Task: estimate the r2SCAN ΔSCF on r2SCAN+rVV10 geometries result for an N atom (bonded to H, C and Si) of intact adsorbed SiH2(NHtBu)2 on Si(100)-p(2×2) (clean, buckled dimers) (coverage 0.42 per nm²) (remark: not checked against measurements; at best metastable, as a reacted form is lower).
Answer: core-level N 1s binding-energy shift (relative to N bonded to H, C and Si in gaseous SiH2(NHtBu)2) -0.16 eV, initial-state part of the N 1s shift (relative to N bonded to H, C and Si in gaseous SiH2(NHtBu)2) 1.57 eV and final-state (screening) part of the N 1s shift (relative to N bonded to H, C and Si in gaseous SiH2(NHtBu)2) -1.73 eV

Q: What does PBEsol ΔSCF on HSE06 geometries give for an N atom (bonded to 3 Si at 1.72 to 1.84 Å; 5.0 Å from the defect's centre; 2.9 Å into the amorphous Si3N4 from the other interface) at an N vacancy (charge +1; 4.2 Å into the amorphous Si3N4 from the interface) in a stack of Si3N4-covered Si(111) (remark: atoms' shifts narrowly missed their lab check; one small model of the interface; atoms move off their sites)?
A: The N 1s core-level shift (CLS) referenced to the same atom in the defect-free cell is 3.32 eV, the initial-state contribution to the N 1s core-level shift relative to the same atom without the defect is 3.37 eV and the contribution of final-state screening to the nitrogen 1s XPS shift compared with the same atom without the defect is -0.05 eV.

Q: What does PBEsol ΔSCF on HSE06 geometries give for an N atom (bonded to 1 H at 1.01 Å and 3 Ga at 1.95 to 1.96 Å; bonded to the added H; 6.2 Å into the GaN from the interface at the N face (000-1) of GaN) at interstitial H (charge +1; 5.2 Å into the GaN from the interface at the N face (000-1) of GaN) in a stack of Si3N4 on the polar faces of GaN (remark: atoms' shifts narrowly missed their lab check; one small model of the interface)?
A: The N 1s core-level shift (CLS) referenced to the same atom in the defect-free cell is 1.10 eV, the initial-state contribution to the N 1s core-level shift relative to the same atom without the defect is 0.75 eV and the contribution of final-state screening to the nitrogen 1s XPS shift compared with the same atom without the defect is 0.35 eV.

Q: What does PBEsol ΔSCF on r2SCAN+rVV10 geometries give for an N atom (in C7H11HfN; bonded to 2 C and Hf, and to Zr of the surface) of the adsorbed product of the step O-H* + O-Hf(C5H5)(NMe2)2* → (O)2Hf(C5H5)(NMe2)* + HNMe2 (earlier: HfCp(NMe2)3 binds at O-H and loses NMe2 as HNMe2) on hydroxyl-covered monoclinic ZrO2(001) with a bridging OH density of 7.5 × 10¹⁴ cm⁻² (coverage 0.93 per nm²) (remark: not checked against measurements; the product may have lower forms)?
A: The N 1s core-level shift (CLS) vs. N bonded to 2 C and Hf in gas-phase CpHf(NMe2)3, averaged over 3 such atoms is -0.10 eV.

Task: estimate the HSE06 ΔSCF result for an N atom (bonded to 4 Ga at 1.92 to 1.99 Å; 3.3 Å from the defect's centre; 3.5 Å into the GaN from the interface) at an N vacancy (charge -1; 4.4 Å into the GaN from the interface) in a stack of SiO2 film on the GaN(1-100) substrate (remark: atoms' shifts narrowly missed their lab check; one small model of the interface).
Answer: shift in the nitrogen 1s core-electron binding energy from its mean inside the pristine GaN -0.67 eV

Q: What does PBEsol ΔSCF on r2SCAN geometries give for Ag on Ga's site in wurtzite GaN [P63mc] (charge -2, atom: N with 3 Ga at 1.86 to 1.87 Å and 1 Ag at 2.26 Å, 2.3 Å from the defect) (remark: such values missed their lab check)?
A: The N 1s core-level shift relative to the perfect crystal is -1.66 eV.

Task: estimate the r2SCAN ΔSCF on r2SCAN+rVV10 geometries result for an N atom (in C8H23N4Ta; bonded to 2 C and Ta; accepting an H bond from O; one of 3 alike) of the adsorbed product of the step O-Ta(NMe2)4* + H → O-Ta(NMe2)3(NMeCH2)* + H2 (earlier: Ta(NMe2)5 binds at O-H and loses NMe2 as HNMe2) on α-cristobalite SiO2(101) slab with single (Q3) silanols at a coverage of 4.9 nm⁻² (coverage 0.61 per nm²) (remark: not checked against measurements; the product may have lower forms).
Answer: ΔBE(N 1s) referenced to N with 2 C neighbors and one Ta neighbor in gaseous Ta(NMe2)5, 5-atom average 0.63 eV, initial-state component of the N 1s core-level shift (CLS) with respect to N bonded to 2 C and Ta in the free Ta(NMe2)5 molecule, averaged over the 5 such atoms 1.16 eV and final-state (screening) part of the N 1s shift relative to N bonded to 2 C and Ta in gaseous Ta(NMe2)5, a mean over 5 such atoms -0.53 eV

Q: What does CCSD(T) with a fixed core hole on r2SCAN+rVV10 geometries give for an N atom (bonded to 2 H and Si) of gaseous aminotrimethylsilane (SiMe3(NH2)) (isolated molecule)?
A: The N 1s BE shift from N with 3 bonded H neighbors in NH3 vapor is -1.37 eV.

Task: estimate the r2SCAN ΔSCF on r2SCAN+rVV10 geometries result for an N atom (in C9H17N2Zr; bonded to 2 C and Zr, and to Al of the surface; one of 2 alike) of reacted ZrCp(NMe2)3 (split into C9H17N2Zr (on Al and N) and C2H6N (on Al)) on clean AlN(10-10) surface (coverage 0.59 per nm²) (remark: not checked against measurements; other products may be lower).
Answer: shift in N 1s binding energy from N bonded to 2 C and Zr in gas-phase ZrCp(NMe2)3 (mean over 3 atoms) 0.89 eV, initial-state part of the N 1s shift (relative to N bonded to 2 C and Zr in gaseous ZrCp(NMe2)3, a mean over 3 such atoms) 1.83 eV and final-state (screening) part of the N 1s shift (relative to N bonded to 2 C and Zr in gaseous ZrCp(NMe2)3, a mean over 3 such atoms) -0.94 eV

Q: What does HSE06 ΔSCF on r2SCAN+rVV10 geometries give for an N atom (in C6H16NSi; bonded to 2 C and Si, and to Ga of the surface) of reacted SiH3(NiPr2) (split into C6H16NSi (on Ga and O) and H (on Ga)) on bare (010) β-Ga2O3 (coverage 0.73 per nm²) (remark: not checked against measurements; the surface is metastable, as it has a lower form; other products may be lower)?
A: The N 1s BE shift from the gas-phase SiH3(NiPr2) value for N with bonds to 2 C and Si is 0.92 eV.

Task: estimate the r2SCAN ΔSCF on r2SCAN+rVV10 geometries result for an N atom (bonded to H, C and Si; donating an H bond to O; one of 2 alike) of intact adsorbed SiH2(NHtBu)2 on O(2×2)/Ru(0001) surface with hcp-site O at 1/4 ML coverage (coverage 0.57 per nm²) (remark: not checked against measurements; at best metastable, as a reacted form is lower).
Answer: core-level N 1s binding-energy shift (relative to N bonded to H, C and Si in gaseous SiH2(NHtBu)2, after adding the adsorbate-free surface's work function) -0.55 eV, initial-state part of the N 1s shift (relative to N bonded to H, C and Si in gaseous SiH2(NHtBu)2, after adding the adsorbate-free surface's work function) 1.40 eV and final-state (screening) part of the N 1s shift (relative to N bonded to H, C and Si in gaseous SiH2(NHtBu)2, after adding the adsorbate-free surface's work function) -1.95 eV

Q: What does PBEsol ΔSCF on r2SCAN+rVV10 geometries give for an N atom (in C6H18N3Sn; bonded to 2 C and Sn) of the adsorbed product of the step O-H* + Sn(NMe2)4 → O-Sn(NMe2)3* + HNMe2 on hydroxylated bixbyite In2O3(111) substrate with 3.4 × 10¹⁴ bridging OH groups/cm² (coverage 0.56 per nm²) (remark: not checked against measurements; the product may have lower forms)?
A: The N 1s XPS peak shift in binding energy, referenced to the N site bonded to 2 C and Sn in the gas-phase TDMASn precursor is -0.50 eV.

Q: What does PBEsol ΔSCF on r2SCAN+rVV10 geometries give for an N atom (bonded to 2 C and Zr) of intact adsorbed ZrCp(NMe2)3 on bare α-Al2O3(0001) (coverage 0.73 per nm²) (remark: not checked against measurements; partly dissociated, with a bond stretched by over 18%; at best metastable, as a reacted form is lower)?
A: The shift in N 1s binding energy from N bonded to 2 C and Zr in gas-phase ZrCp(NMe2)3 (mean over 3 atoms) is 0.08 eV.

Q: What does PBEsol ΔSCF on r2SCAN+rVV10 geometries give for an N atom (in C6H17HfN3; bonded to 2 C and Hf; one of 2 alike) of reacted Hf(NMe2)4 (split into C6H17HfN3 (on N and Si), H (on N) and C2H6N (on Si)) on bare (10-10) β-Si3N4 (coverage 0.76 per nm²) (remark: not checked against measurements; other products may be lower)?
A: The shift of the nitrogen 1s binding energy from that of nitrogen bonded to 2 C and one Hf in tetrakis(dimethylamino)hafnium vapour is 0.95 eV.

Task: estimate the r2SCAN ΔSCF on r2SCAN+rVV10 geometries result for an N atom (in NH2; bonded to 2 H, and to 2 Co of the surface) of the adsorbed product of the step NH3 → NH2* + H* (NH3 dissociates at a bond to H) on clean Co(0001) surface (coverage 1.19 per nm²) (remark: not checked against measurements; the product may have lower forms).
Answer: XPS chemical shift of N 1s vs. N bonded to 3 H in NH3(g) (adsorbate-free surface work function added) -2.91 eV, initial-state N 1s binding energy shift (vs. N bound to 3 H in gaseous NH3, work function of the adsorbate-free surface added) 1.59 eV and final-state (FS) term of the N 1s CLS (ref. N bound to 3 H in NH3 gas, adsorbate-free surface WF added) -4.50 eV

Q: What does HSE06 ΔSCF on r2SCAN+rVV10 geometries give for an N atom (bonded to N) of intact adsorbed N2 on pristine (001) facet of m-HfO2 (coverage 0.95 per nm²) (remark: not checked against measurements; the surface is metastable, as it has a lower form; less sure, as electrons probably drifted into a level that the hole pulls down)?
A: The N 1s core-level shift (CLS) from N bonded to N in the free N2 molecule is -1.53 eV.

Q: What does PBEsol ΔSCF on r2SCAN+rVV10 geometries give for an N atom (bonded to 2 H and C, and to Ru of the surface) of intact adsorbed EtNH2 on clean RuAl(110) surface (coverage 1.00 per nm²) (remark: not checked against measurements)?
A: The core-level N 1s binding-energy shift (relative to N bonded to 2 H and C in gaseous EtNH2, after adding the adsorbate-free surface's work function) is -0.08 eV.

Q: What does PBEsol ΔSCF on r2SCAN+rVV10 geometries give for an N atom (bonded to 2 C and Hf) of intact adsorbed HfCp(NMe2)3 on clean C54 TiSi2(001) surface (coverage 0.64 per nm²) (remark: not checked against measurements; the thin slab distorts; the surface is metastable, as it has a lower form; partly dissociated, with a bond stretched by over 18%; at best metastable, as a reacted form is lower; the hole is probably overscreened in this small cell; a charge-transfer final state, so the main line may lie higher)?
A: The core-level N 1s binding-energy shift (relative to N bonded to 2 C and Hf in gaseous HfCp(NMe2)3, a mean over 3 such atoms, after adding the adsorbate-free surface's work function) is -0.97 eV.

Q: What does RPBE ΔSCF on r2SCAN+rVV10 geometries give for an N atom (bonded to 2 C and Ti) of intact adsorbed Ti(NMe2)4 on clean W(110) surface (coverage 0.88 per nm²) (remark: not checked against measurements; at best metastable, as a reacted form is lower; the hole is probably overscreened in this small cell; a charge-transfer final state, so the main line may lie higher)?
A: The N 1s BE shift vs. N bonded to 2 C and Ti in Ti(NMe2)4(g) (adsorbate-free surface WF added) is -0.17 eV.

Task: estimate the RPBE ΔSCF on r2SCAN+rVV10 geometries result for an N atom (bonded to H and 2 C, and to Mo of the surface) of intact adsorbed HNEt2 on clean Mo(110) surface (coverage 0.89 per nm²) (remark: not checked against measurements).
Answer: core-level N 1s binding-energy shift (relative to N bonded to H and 2 C in gaseous HNEt2, after adding the adsorbate-free surface's work function) -0.11 eV

Q: What does PBEsol ΔSCF on HSE06 geometries give for an N atom (bonded to 4 Ga at 1.90 to 2.00 Å; 2.5 Å from the defect's centre; 1.6 Å into the GaN from the interface at the Ga face (0001) of GaN) at interstitial H (charge -1; 0.1 Å into the amorphous Al2O3 from the interface at the Ga face (0001) of GaN) in a stack of Al2O3 on GaN(0001) (remark: atoms' shifts narrowly missed their lab check; one small model of the interface; the glass has partly ordered)?
A: The shift in the nitrogen 1s core-electron binding energy from its mean inside the pristine GaN is -0.88 eV, the initial-state (IS) core-level shift ΔE_IS of N 1s, with the mean binding energy inside the defect-free GaN taken as zero is -0.92 eV and the contribution of final-state effects to the nitrogen 1s XPS peak shift from the mean position inside the GaN without the defect is 0.04 eV.

Task: estimate the PBEsol ΔSCF on r2SCAN geometries result for an N atom (bonded to 6 Ti at 2.10 to 2.15 Å; 3.0 Å from the defect's centre; 2.2 Å into the electrode from the electrode's other outer plane) at an N vacancy (4.3 Å into the electrode from the electrode's outer plane) in a stack of TiN(001)/a-Al2O3/TiN(001) MIM structure with 5.2 added oxygen atoms per nm² (remark: atoms' shifts narrowly missed their lab check; one small model of the interface; the stack has a lower, rebuilt form).
Answer: N 1s core-level shift (CLS) referenced to the same atom in the defect-free cell 0.09 eV, initial-state contribution to the N 1s core-level shift relative to the same atom without the defect 0.07 eV and contribution of final-state screening to the nitrogen 1s XPS shift compared with the same atom without the defect 0.02 eV

Task: estimate the RPBE ΔSCF on r2SCAN+rVV10 geometries result for an N atom (bonded to 2 C and Hf) of intact adsorbed Hf(NMe2)4 on distorted cubic TaN(100) without adsorbates (coverage 0.65 per nm²) (remark: not checked against measurements; the thin slab distorts; the surface is metastable, as it has a lower form; the slab is probably too thin, so it may be 0.4 eV off; the hole is probably overscreened in this small cell; a charge-transfer final state, so the main line may lie higher).
Answer: N 1s core-level shift relative to N bonded to 2 C and Hf in gas-phase Hf(NMe2)4 (adsorbate-free surface's work function added) -0.58 eV